First-principles data

We ran DFT-r2SCAN on Ru at the Σ11 (332)[1-10] symmetric tilt grain boundary in fcc Cu (substituting for Cu 3.6 Å from the boundary plane, one solute atom per 1.20 nm²) (remark: this method missed its lab check) and found that its segregation energy relative to a substitutional site in bulk Cu (negative = favorable segregation) is -0.01 eV.